Computed values

rubidium lanthanum plutonium oxide Rb$_{3}$La$_{2}$PuO$_{6}$ (space group C2/m) by r²SCAN+U => energy above the convex hull 0.0 meV/atom, crystallographic density D$_{x}$ 6.25 g/cm^3